Pd2In intermetallic [Pnma], r2SCAN structure, axes b < a < c / hybrid DFT (HSE06) / Fermi velocity averaged over the Fermi surface: 8.68 ×10⁵ m/s